{"formula": "W3S5Te", "case": "neutral tungsten vacancy (VW) (next to 6 S) in a sheet, 27 atoms/cell", "xc": "revPBE", "remark": "doubtful", "work function Φ [eV]": 4.60}
{"formula": "MgTe", "sg": "Fm-3m", "case": "(110) surface, 16.7 Å film", "xc": "PBEsol+D3(BJ)", "ionization potential (IP) [eV]": 4.77}
{"formula": "CrMoN2", "sg": "P3m1", "case": "Mn substituting for Cr (site 1 of 2), 25% Mn", "xc": "LDA", "unit-cell parameter a [Å]": 2.751, "c lattice constant [Å]": 10.67, "⟨dNN⟩ (dopant site, 6-fold coordination) [Å]": 2.022, "lattice volume change on a per-atom basis [%]": 0.144}
{"formula": "CoNiSi4", "sg": "R-3m, No. 166", "case": "(11-20)-oriented surface, thickness t = 7.5 Å", "xc": "LDA", "remark": "doubtful: it includes the strain energy of another functional's geometry", "surface energy γ [J/m²]": 1.87}
{"formula": "orthorhombic calcium dibromide", "case": "(001)-oriented surface, thickness t = 8.6 Å", "xc": "PBE+D3(BJ)", "theoretical minimum direct energy gap [eV]": 4.450}
{"formula": "WTe2CrO12", "sg": "Pmm2, No. 25", "xc": "GGA-PBE", "remark": "doubtful", "average bond length from Te to its 5 closest atoms [Å]": 1.918}
{"formula": "LuScSi2O7", "sg": "C2", "case": "neutral O vacancy (site 3 of 4), 33-atom cell, from the pure elements", "xc": "MACE-MPA-0 (machine-learned potential)", "formation energy E_f [eV]": 5.83}
{"formula": "MgIrAl2", "sg": "Fm-3m, No. 225", "case": "neutral magnesium-on-aluminum antisite (MgAl), 32-atom supercell, referenced to the pure elements", "xc": "PET-MAD-S 1.6 (machine-learned potential)", "formation energy E_f [eV]": 0.38}
{"formula": "Sb2SeTe2", "sg": "R3m, No. 160", "case": "nanosheet, 2-layer stack", "xc": "HSEsol", "remark": "doubtful", "electron affinity χ [eV]": 5.20}
{"formula": "beta-tin(IV) nitride", "sg": "P63/m, No. 176", "case": "substitutional gallium impurity at the tin site (GaSn), substituted fraction x = 1/12", "xc": "GGA-PBE", "remark": "doubtful: the cell isn't fully relaxed", "total spin moment per cell [μ_B]": 0.634, "largest single-site spin moment (m_max) [μ_B]": 0.179}
{"formula": "indium(III) antimonide", "sg": "P3m1, No. 156", "case": "substitutional germanium impurity at the indium site (GeIn), substituted fraction x = 1/18", "xc": "GGA-PBEsol", "remark": "doubtful", "energy of substitution [eV]": 0.77}
{"formula": "Pt3SSe3Te2", "sg": "P3m1, No. 156", "xc": "PBE+D3(BJ)", "unit-cell parameter a [Å]": 3.844, "c lattice constant [Å]": 14.62}
{"formula": "BiSbSeTe2", "case": "neutral antimony vacancy (VSb) in a sheet, 35-atom supercell, referenced to the pure elements", "xc": "GGA-PBE", "formation energy E_f [eV]": 2.42}
{"formula": "hexagonal MnCoGe", "sg": "P63/mmc, No. 194", "case": "(11-20)-oriented surface, thickness t = 4.1 Å", "xc": "GGA-PBEsol", "work function Φ [eV]": 4.50}
{"formula": "copper", "case": "(111)-oriented surface, thickness t = 10.3 Å", "xc": "RPBE", "near-Fermi-level density of states (DOS, window half-width ≈ 0.2 eV) [states/eV per atom]": 0.312}
{"formula": "RuNiAl2", "sg": "P4/mmm, No. 123", "case": "substitutional palladium impurity at the ruthenium site (PdRu), 25% Pd doping", "xc": "GGA-PBEsol", "unit-cell parameter a [Å]": 2.974, "c lattice constant [Å]": 5.689, "⟨dNN⟩ (dopant site, 14-fold coordination) [Å]": 2.733, "lattice volume change on a per-atom basis [%]": 0.423}
{"formula": "lithium metatantalate", "sg": "Cmcm, No. 63", "case": "substitutional fluorine impurity at the oxygen site (FO) (next to 2 Li and 1 Ta), 16.7% F doping", "xc": "r²SCAN", "remark": "doubtful", "total spin moment per cell [μ_B]": 0.216, "largest single-site spin moment (m_max) [μ_B]": 0.094}
{"formula": "CoCdAs", "sg": "P4/nmm, No. 129", "case": "neutral native arsenic interstitial (As_{i}), 24-atom supercell, referenced to the pure elements", "xc": "GGA-PBEsol", "formation energy E_f [eV]": 2.18}
{"formula": "GST-124", "sg": "R3m, No. 160", "case": "nanosheet, 1 monolayer", "xc": "rev-vdW-DF2", "remark": "doubtful", "ionization potential (IP) [eV]": 4.74}
{"formula": "TaSiC2", "sg": "P63mc", "case": "(11-20) surface, 8.0 Å film", "xc": "RPBE", "work function Φ [eV]": 3.84}
{"formula": "ZrTa2C3", "sg": "Pmmn, No. 59", "case": "substitutional nitrogen impurity at the carbon site (NC) (next to 2 Ta and 4 Zr), 16.7% N doping", "xc": "GGA-PBE", "near-Fermi-level density of states (DOS, window half-width ≈ 0.4 eV) [states/eV per atom]": 0.297}
{"formula": "BaPbGe2", "sg": "C2/m, No. 12", "xc": "PET-OMAD-S (machine-learned potential)", "formation energy per atom [eV atom⁻¹]": -0.30}
{"formula": "ordered Al0.5Ga0.5P0.5As0.5", "sg": "Cm, No. 8", "xc": "GGA-PBE", "highest Γ-point phonon frequency of the simulation cell [cm^-1]": 404.5, "energy relative to the composition-weighted average of Ga2PAs and Al2PAs in their P3m1 forms [meV/atom]": 6.006}
{"formula": "Ga5AlN6", "sg": "P31m, No. 157", "case": "(10-10)-oriented surface, thickness t = 9.6 Å", "xc": "GGA-PBE", "surface energy γ [J/m²]": 1.65}
{"formula": "ordered SiAs0.5P0.5", "sg": "Cm, No. 8", "xc": "PET-OMat-S+D3(BJ) (machine-learned potential)", "formation energy per atom [eV atom⁻¹]": -0.09}
{"formula": "SnPbTe2", "sg": "P4/mmm", "xc": "HSEsol", "remark": "doubtful: it includes the strain energy of another functional's geometry", "energy relative to the composition-weighted average of SnTe and PbTe in their Fm-3m forms [meV/atom]": 5.114}
{"formula": "Na2Zn3Te4", "sg": "P-43m, No. 215", "xc": "WC", "cell volume per atom [Å3/atom]": 29.6}
{"formula": "ScTaGaAl", "sg": "Pmm2, No. 25", "case": "(110)-oriented surface, thickness t = 4.7 Å", "xc": "GGA-PBE", "work function Φ [eV]": 3.99}
{"formula": "ScAgP2S6", "sg": "P-31c, No. 163", "case": "nanosheet, 1 monolayer", "xc": "LDA", "theoretical minimum direct energy gap [eV]": 1.855}
{"formula": "Cs3HBr2", "sg": "P-6m2, No. 187", "case": "(11-20)-oriented surface, thickness t = 7.3 Å", "xc": "PBE+D3", "remark": "doubtful: it includes the strain energy of another functional's geometry", "surface energy γ [J/m²]": 0.27}
{"formula": "Mg5Zn2Se7", "sg": "Immm", "xc": "HSE", "theoretical E_gap [eV]": 1.03}
{"formula": "CuInPI", "sg": "R3m, No. 160", "xc": "GGA-PBEsol", "theoretical E_gap [eV]": 0.56}